First-principles data

Co₄Pd₃, thin film exposing the (100) face, t_film ≈ 10 Å, surface ∥ parent {211}_cubic, outermost Pd → Ni by PBEsol -> density of states within about 0.2 eV of the Fermi level 1.159 states/eV per atom, spin polarisation near the Fermi level -73.89 %, largest spin moment on one atom 1.858 μB
awaruite (Ni₃Fe), (111) surface plane, 8.1-Å-thick slab by vdW-DF-C09 -> density of states within about 0.2 eV of the Fermi level 0.832 states/eV per atom, largest spin moment on one atom 2.845 μB